{"compound": "MoPt2-type Ni2V", "system": "under biaxial strain of +1.6% in the (010) plane, other dimensions fixed", "method": "DFT-PBEsol", "frequency of the lowest Γ-point optical mode (negative values denote imaginary frequencies) [cm^-1]": 185.0}
{"compound": "CrPbInF6", "space_group": "P3, no. 143", "method": "DD-r2SCANH", "net spin moment [μ_B/atom]": 0.33}
{"compound": "Be2Mg2Se3Te", "space_group": "R3m", "system": "-2% uniaxial strain along [1-100]", "method": "DFT-r2SCAN", "ε_s": 8.5}
{"compound": "Au2HfSr", "space_group": "P4/mmm, no. 123", "system": "fixed SrHfPd2 cell", "method": "DFT (LDA)", "frequency of the lowest Γ-point optical mode (negative values denote imaginary frequencies) [cm^-1]": 85.55}
{"compound": "ZrNiSi", "space_group": "I4/mmm", "method": "DFT-r2SCAN", "resistivity ρ at 300 K [uOhm cm]": 21.7}
{"compound": "monoclinic Cu2SiS3", "space_group": "Cc", "method": "PBEsol+D3(BJ)", "V/N [Å³/atom]": 16.8}
{"compound": "RuTa2Ti", "space_group": "I4/mmm, no. 139", "method": "DFT-r2SCAN", "V/N [Å³/atom]": 16.4}
{"compound": "Sn4Se5S3", "space_group": "Cm", "method": "DFT-PBEsol", "E_f [eV per atom]": -0.38}
{"compound": "CaPb4Se3S2", "space_group": "Cm", "method": "DFT-PBEsol", "V/N [Å³/atom]": 26.8}
{"compound": "As2OSeS", "space_group": "P1, no. 1", "method": "HSE06+D3(BJ)", "frequency of the lowest Γ-point optical mode (negative values denote imaginary frequencies) [cm^-1]": 50.08}
{"compound": "CsPN2", "space_group": "Fd-3m", "method": "GAM", "E_f [eV per atom]": -0.14}
{"compound": "ScMg6Ca", "space_group": "P-6m2, no. 187", "method": "DFT-PBEsol", "E_f [eV per atom]": -0.03}